Computed values

molybdenum silicide (MoSi2) (space group I4/mmm, tetragonal), (001) cleavage through a layer of substitutional Co on Mo sites, C11b, Co areal density 2.44 atoms/nm², i.e. 1 per 4 primitive cells of the cleavage plane, no net charge, cleavage between layers separated by 1.33 Å, symmetric Si termination by r2SCAN+rVV10 on r2SCAN geometries (remark: not checked against measurements) => change in the rigid work of separation per Co atom (from the pure crystal's) -1.34 eV, peak traction (in rigid separation, estimated at r2SCAN's peak opening) 34.3 GPa, relative change in the peak traction (from the pure crystal's, estimated at r2SCAN's peak opening) -5.6 %